Simulation summary

amorphous B42Si40Al11Zn7 oxide by r2SCAN+rVV10 (remark: a learned potential made the glass) → specific heat capacity in the harmonic approximation at 100 K 0.290 J g⁻¹ K⁻¹, specific heat capacity in the harmonic approximation at 150 K 0.435 J g⁻¹ K⁻¹, specific heat capacity in the harmonic approximation at 200 K 0.561 J g⁻¹ K⁻¹, specific heat capacity in the harmonic approximation at 250 K 0.669 J g⁻¹ K⁻¹, specific heat capacity in the harmonic approximation at 300 K 0.761 J g⁻¹ K⁻¹, specific heat capacity in the harmonic approximation at 400 K 0.906 J g⁻¹ K⁻¹
tantalum tungsten barium titanium oxide glass (W/(Ta+W+Ba+Ti) = 0.31, Ba/(Ta+W+Ba+Ti) = 0.19, Ti/(Ta+W+Ba+Ti) = 0.17) by r2SCAN+rVV10 (remark: a learned potential made the glass) → specific heat capacity in the harmonic approximation at 500 K 0.383 J g⁻¹ K⁻¹, specific heat capacity in the harmonic approximation at 600 K 0.397 J g⁻¹ K⁻¹
Ge-Se-Te glass (36 at.% Se and 21 at.% Te, balance Ge) by r2SCAN+rVV10 (remark: a learned potential made the glass) → specific heat capacity in the harmonic approximation at 500 K 0.284 J g⁻¹ K⁻¹, specific heat capacity in the harmonic approximation at 600 K 0.285 J g⁻¹ K⁻¹
glassy Zr-Al-Si (28 at.% Al and 21 at.% Si, balance Zr) by r²SCAN (remark: a learned potential made the glass) → specific heat capacity in the harmonic approximation at 500 K 0.401 J g⁻¹ K⁻¹, specific heat capacity in the harmonic approximation at 600 K 0.406 J g⁻¹ K⁻¹
AlHfON glass (24 at.% Al, 18.1 at.% Hf, 28.9 at.% O and 28.9 at.% N) by r2SCAN+rVV10 (remark: a learned potential made the glass) → specific heat capacity in the harmonic approximation at 500 K 0.449 J g⁻¹ K⁻¹, specific heat capacity in the harmonic approximation at 600 K 0.470 J g⁻¹ K⁻¹
As-Se-Ge glass (31 at.% Se and 22 at.% Ge, balance As) by r2SCAN+rVV10 (remark: a learned potential made the glass) → specific heat capacity in the harmonic approximation at 100 K 0.221 J g⁻¹ K⁻¹, specific heat capacity in the harmonic approximation at 150 K 0.269 J g⁻¹ K⁻¹, specific heat capacity in the harmonic approximation at 200 K 0.292 J g⁻¹ K⁻¹, specific heat capacity in the harmonic approximation at 250 K 0.305 J g⁻¹ K⁻¹, specific heat capacity in the harmonic approximation at 300 K 0.312 J g⁻¹ K⁻¹, specific heat capacity in the harmonic approximation at 400 K 0.319 J g⁻¹ K⁻¹
hafnium barium oxide glass (Ba/(Hf+Ba) = 0.48) by r2SCAN+rVV10 (remark: a learned potential made the glass) → specific heat capacity in the harmonic approximation at 100 K 0.146 J g⁻¹ K⁻¹, specific heat capacity in the harmonic approximation at 150 K 0.197 J g⁻¹ K⁻¹, specific heat capacity in the harmonic approximation at 200 K 0.235 J g⁻¹ K⁻¹, specific heat capacity in the harmonic approximation at 250 K 0.261 J g⁻¹ K⁻¹, specific heat capacity in the harmonic approximation at 300 K 0.280 J g⁻¹ K⁻¹, specific heat capacity in the harmonic approximation at 400 K 0.303 J g⁻¹ K⁻¹
SiB1.667C2.095 glass (mass density 2.629 g cm⁻³) by r2SCAN+rVV10 (remark: a learned potential made the glass) → specific heat capacity in the harmonic approximation at 100 K 0.147 J g⁻¹ K⁻¹, specific heat capacity in the harmonic approximation at 150 K 0.325 J g⁻¹ K⁻¹, specific heat capacity in the harmonic approximation at 200 K 0.513 J g⁻¹ K⁻¹, specific heat capacity in the harmonic approximation at 250 K 0.689 J g⁻¹ K⁻¹, specific heat capacity in the harmonic approximation at 300 K 0.843 J g⁻¹ K⁻¹, specific heat capacity in the harmonic approximation at 400 K 1.08 J g⁻¹ K⁻¹